Simulation summary

Within rev-vdW-DF2, the decomposition of adsorbed SiClN(C(CH3)(NCH3))(CH3) to adsorbed Me-amd and SiCl on Si-terminated MnP-type RhSi(011) (lattice parameters b < a < c) (Me-amd: N,N'-dimethylacetamidinate) is found to have a N–Si distance in the transition state, breaking bond of 2.58 Å, an imaginary frequency of the transition state (magnitude, rigid slab) of 55 cm-1, a net charge on the adsorbate at the saddle point (Bader partitioning) of -0.36 e and a ZPE correction to Ea,fwd of -0.05 eV. Within rev-vdW-DF2, the reaction SiHN(CH3)2* → N(CH3)2* + SiH* on Si-terminated ZrSi2(021) (axes c < a < b) is found to have a N–Si distance in the transition state, breaking bond of 2.53 Å, an imaginary frequency of the transition state (magnitude, rigid slab) of 194 cm-1, a net charge on the adsorbate at the saddle point (Bader partitioning) of -0.65 e and a ZPE correction to Ea,fwd of -0.04 eV.